Simulation summary

crystal	space group	case	functional	remark	result
NH₂/NH-terminated a-Si₃N₄ (4.3 NH₂ nm⁻², 4.3 NH nm⁻²)	-	C atom (in CH3; bonded to 3 H, and to Si of the surface) of reacted InMe3 (split into C2H6In (on N) and CH3 (on Si)), coverage 0.86 per nm²	PBEsol ΔSCF on r2SCAN+rVV10 geometries	not checked against measurements; one small patch, and a learned potential made the glass; the surface is metastable, as it has a lower form; other products may be lower	C 1s XPS chemical shift vs. gas-phase In(CH3)3 (C bonded to 3 H and In) -1.16 eV
coincidence interface of Rh(111) with β-Si3N4(0001)	-	matched at 25:3 surface cells, rotated by 30°, Si3N4 strained by 2% and 2%	r2SCAN+rVV10	not checked against measurements; an idealized interface	work of separation for cohesive failure in the Rh, leaving its interfacial layer bonded to the other side 4.60 J m-2
oxygen vacancy near the a-Al₂O₃/a-InGa₃Zn₂O₈ interface	-	0.7 Å into the amorphous Al2O3 from interface 1, at a site bonded to 3 Al	r2SCAN meta-GGA	one site in one model; one charge is only metastable; a lower structure may be missing; the same calculation in HSE06 missed its lab check	Fermi level above the amorphous InGa₃Zn₂O₈ VBM at which charge states +2 and +1 have equal formation energy 3.58 eV; Fermi level above the amorphous InGa₃Zn₂O₈ VBM at which charge states +2 and 0 have equal formation energy 3.06 eV
loss of one O atom from adsorbed CO₂ to the surface, forming CO* and O*, on Si-terminated CoSi₂(111)	-	-	RPBE//rev-vdW-DF2	the barrier may be too low, as DFT didn't follow the whole path	activation energy from the adsorbed reactant 0.72 eV; transition-state energy referenced to the vapour-phase reactant 0.79 eV
Ga1 N1	-	N-site Ge (Ge(N)), charge -1, atom: Ge with 4 Ga at 2.21 to 2.22 Å, part of the defect	r2SCAN meta-GGA	-	ground-state q_Bader(Ge) -0.78 e
bare Cu(111)	-	reaction HfCl4 → HfCl3* + Cl* at a full inhibitor layer of diethyl sulfide (bound by Et2S → C4H9S* + ½ H2; 2.7 per nm²), 1.48 nm² cell, gas at 10 Pa	transition-state theory on rev-vdW-DF2//r2SCAN+rVV10	not checked against measurements; a higher saddle may lie on the way; the inhibitors move aside, over an unknown barrier; with estimated vibrations	Arrhenius E_a of the reaction from the adsorbed state at 250 °C 0.37 eV; log10(k/s⁻¹) from the adsorbed state at 250 °C 9.5; log10 of the rate constant of the reverse reaction in s⁻¹ at 250 °C 11.4; log10 of the gross forward rate per site in s⁻¹ at 250 °C, not corrected for the reverse reaction 2.9
SiClF₂* ⟶ SiF₂* + Cl* dissociation on the mixed Ru/Si-terminated (110) facet of RuSi (CsCl type)	-	-	RPBE//rev-vdW-DF2	-	activation energy from the adsorbed reactant 0.83 eV
(100) HfF₄	-	reaction Hf* + 4 F* + 2 CO(g) → Hf vacancy + HfF4(CO)2(g) at a top Hf atom (originally bonded to 6 F), 1.52 nm² cell	r2SCAN+rVV10	not checked against measurements	overall ΔE per removed atom 2.99 eV
glassy InGaZnO₄	-	H atom (neighbours Ga at 1.60 Å (which has 3 O); nearest O at 2.71 and 2.79 Å) at an O vacancy holding one H (charge +1; as H on metal; the missing O was bonded to 1 Ga and 2 Zn; nearest metals Ga at 1.7 Å, Zn at 2.2 Å, Zn at 2.3 Å, Ga at 3.2 Å and Ga at 3.4 Å)	r2SCAN meta-GGA	such values missed their lab check, which had only other elements; a learned potential made the glass	²H C_Q 0.068 MHz; electric-field-gradient (EFG) asymmetry η 0.08
asymmetric 48.2° grain boundary (5 -7 1)/(-1 -1 1) (Σ15) in CsCl-type NiAl	-	-	r2SCAN + Landauer transport	this method missed its lab check on pure metals' clean boundaries	specific resistance 0.851 fΩ m²; ⟨R⟩ for electrons impinging from the (5 7̄ 1) grain 46.0 %; ⟨R⟩ for electrons impinging from the (1̄ 1̄ 1) grain 48.6 %; ballistic Landauer conductance per unit area 0.5558 ×10¹⁵ S/m²
glassy Ga₂O₃	-	O atom (neighbours Ga at 1.83 Å (which has 4 O), Ga at 1.92 Å (5 O), Ga at 1.99 Å (3 O); 3.23 Å from the defect) at an O vacancy (charge 0; the missing O was bonded to 3 Ga; nearest metals Ga at 1.6 Å, Ga at 1.6 Å, Ga at 3.0 Å, Ga at 3.1 Å and Ga at 3.8 Å), 1 eV broadening, energy scale calibrated to ZnO's measured peak	r2SCAN with a full core hole	such values missed their lab check; a learned potential made the glass	oxygen K-edge photoabsorption onset (defined by σ reaching 0.25 Mb) 532.76 eV; center of mass of the O K-edge XAS spectrum between 528 and 548 eV 538.42 eV; photon energy of the 1st of 3 absorption maxima at the oxygen K edge 534.6 eV; position of the 2nd of 3 oxygen K-edge absorption peaks 536.5 eV; O K-edge XAS peak energy E_peak (3rd of 3) 542.5 eV
cyclo[CH2CH2CH2CH2CH2] adsorbed on Si-terminated hexagonal MoSi2(10-11)	-	-	rev-vdW-DF2	-	longest carbon-carbon bond length in the adsorbate 1.55 Å
α-cristobalite SiO2(101) with 4.9 single silanols per nm²	-	reaction O-Sn(NMe2)3* → O-SnH(NMe2)2* + MeN=CH2 (β-hydride elimination; following O-H* + Sn(NMe2)4 → O-Sn(NMe2)3* + HNMe2; the grafted Sn is bonded to one O of the surface), 1.63 nm² cell	RPBE//r2SCAN+rVV10	not checked against measurements; other bonds change too	reaction energy to the separated products 0.65 eV; energy of reaction to the adsorbed products (desorption not included) 0.72 eV; E_des of the gaseous product -0.07 eV
OH-terminated amorphous Al₂O₃ (7.2 OH nm⁻²)	-	WCl5 adsorbed on a full inhibitor layer of aniline (bound by aniline + OH* → C6H6N* + H2O; 4.5 per nm²), 1.11 nm² cell	transition-state theory on optB88-vdW//r2SCAN+rVV10	not checked against measurements; one patch of a glass that a learned potential made; the slab has a lower form; with estimated vibrations	log10(k_des/s⁻¹) for molecular desorption at 250 °C 12.3
amorphous phase of In-Ga-Zn-O with 2:1:1 cation stoichiometry	-	In atom (bonded to 6 O; 3.89 Å from the defect) at an O vacancy (charge 0; the missing O was bonded to 2 In and 1 Ga; nearest metals Ga at 1.6 Å, In at 1.7 Å, In at 2.2 Å, Zn at 3.8 Å and In at 3.9 Å)	LAK on r2SCAN geometries	such values missed their lab check, which had only other elements; a learned potential made the glass	C_Q(¹¹⁵In) 159 MHz
monoclinic HfO₂	P2₁/c	Hf-site Ta (Ta(Hf)), charge 0, spin 1/2, about C1 symmetry, nucleus: Ta with 7 O at 2.01 to 2.22 Å, part of the defect and with the most spin	HSE06 hybrid DFT	transition-metal guests' couplings missed their lab check; the orbital term is left out, and may be large; the isotropic part lacks core polarization; in a test radical the isotropic part was over 25% off the all-electron value	anisotropic hf constant b(¹⁸¹Ta) (defined by A∥ = a + 2b) 77.0 MHz